{"formula": "ordered Hf0.5Zr0.5O2", "sg": "Pc, #7", "case": "interstitial Be, an ordered alloy, in the lowest form on its migration path", "xc": "DFT-PBEsol", "remark": "a rival form or path lies close; not checked against measurements", "lowest principal value of the elastic dipole tensor for q = +2, EF = E_VBM (positive = expansive) [eV]": -4.2, "intermediate principal value of the force dipole tensor (elastic dipole, positive for dilation of the crystal) in the +2 charge state, EF at the valence band top [eV]": 4.5, "maximum eigenvalue of the elastic dipole tensor Pij for q = +2 and EF = E_VBM (positive = expansive) [eV]": 13.9}